Calculated properties

RhTi₂ in I4/mmm, biaxially strained by +1% in the (100) plane, cell otherwise fixed by HSE06 -> calculated Eg 0.0 eV; vs experimental value: unstrained RhTi2 (phase not stated): band gap = 0 eV (a metal, no gap)
Mg₂Ca₂Sr₂AsP₃ in Cm by BEEF-vdW -> atomic volume 26 A^3/atom
Nb2Pd in I4/mcm, -1.6% biaxial strain in the (001) plane by MACE-MPA-0 (machine-learned potential) (remark: without LO-TO splitting) -> highest optical phonon frequency at Γ 252 cm-1
GeSi₁₁C₂ in R3m, -0.8% uniaxial deformation along [0001] by PBEsol -> calculated Eg 0.0 eV
CdO in P3m1 by PET-OMat-S (machine-learned potential) -> lowest zone-center optical phonon frequency (negative if imaginary) 32.35 cm-1
InTi₂N in P6₃/mmc by PBEsol+DMFT -> maximum long-time d-shell magnetic moment in the paramagnetic phase 0.115 μB, maximum instantaneous local moment of a d shell 1.562 μB, effective mass enhancement 1.204
ZnHf₄P in I422 by r2SCAN -> density 12.15 g/cm3, average distance from each atom to its closest neighbor 2.731 Å, unit cell dimension a 6.493 Å, length of lattice vector c 5.256 Å, mean distance d_avg of the 10 nearest atoms from the Zn site 2.751 Å
PtS₂ in P6₃mc by r²SCAN+D3(BJ) -> formation enthalpy -0.5 eV per atom; vs experimental value: PtS2 (P-3m1): formation enthalpy = -26 kcal/mol (298 K)